Simulation summary

- hafnium indium nitride Hf₂InN in R3m: PET-OMat-S (machine-learned potential) formation energy -1.04 eV per atom
- Fr3RbCu3Ag in Fmmm: DFT-PBEsol formation energy 0.55 eV per atom
- N1 O1 Ti10 in P-1: MACE-MPA-0 (machine-learned potential) formation energy -0.81 eV per atom
- lutetium bismuth oxide LuBiO₃ in Pnma: WC (remark: doubtful: it includes the strain energy of another functional's geometry) formation energy -2.40 eV per atom
- intermetallic Ba₂Ca₇ in P-31m: DFT-r2SCAN formation energy 0.04 eV per atom
- palladium gold telluride Pd₅Au₂Te in I4/mmm: DFT-r2SCAN formation energy -0.17 eV per atom
- intermetallic YCoSn in Pnma: DFT-r2SCAN formation energy -0.45 eV per atom
- C5 Mo3 N1 Ta3 in P2: PET-OMAD-S (machine-learned potential) formation energy -0.42 eV per atom